Simulation summary

HSE12s run on Hf3N4 (C2/m), -0.75% biaxial strain in the (001) plane finished: calculated minimum direct band gap = 1.973 eV; vs experiment: unstrained Hf3N4 (cubic Th3P4 type, I-43d): band gap = 1.8 eV (nearly direct; spectroscopy combined with theory, soft X-ray spectroscopy)
hybrid DFT (HSE06) run on alpha-Zn2V2O7, -0.5% uniaxial strain along [001] finished: calculated minimum direct band gap = 4.357 eV, elastic strain energy = 0.135 meV/atom, uniaxial stress (tension positive) = -0.634 GPa
SCAN run on half-Heusler TiPtGe finished: calculated minimum direct band gap = 2.056 eV
HSE06@PBE run on rutile MgF2 (P42/mnm), +3% shear strain between [001] and [110] finished: calculated minimum direct band gap = 9.330 eV; vs experiment: unstrained MgF2 (P42/mnm): band gap = 12.2 eV